germanium (100) surface, 2×1 dimer reconstruction, with one hydrogen atom on each dimer atom, SiH4 adsorbed, 1.28 nm² cell; transition-state theory on HSE06-D3(BJ)//r2SCAN+rVV10 (remark: not checked against measurements); Arrhenius activation energy of molecular desorption (250 °C) 0.21 eV; log10 of the rate constant of molecular desorption in s⁻¹ (150 °C) 11.3; log10 of the rate constant of molecular desorption in s⁻¹ (250 °C) 11.8; log10 of the rate constant of molecular desorption in s⁻¹ (350 °C) 12.1; log10 of the rate constant of molecular desorption in s⁻¹ (450 °C) 12.3
clean tungsten (110) surface, HfCl4 adsorbed on a full inhibitor layer of p-toluidine (bound by toluidine → C7H8N* + ½ H2; 2.0 per nm²), less one molecule per cell,, 1.48 nm² cell; transition-state theory on optB88-vdW//r2SCAN+rVV10 (remark: not checked against measurements; with estimated vibrations); Arrhenius activation energy of molecular desorption (250 °C) 3.17 eV; log10 of the rate constant of molecular desorption in s⁻¹ (150 °C) -19.5; log10 of the rate constant of molecular desorption in s⁻¹ (250 °C) -12.3; log10 of the rate constant of molecular desorption in s⁻¹ (350 °C) -7.4